VAs3O9 (Cc)
functional: r2SCAN+U
volume: 13.7 Å³ per atom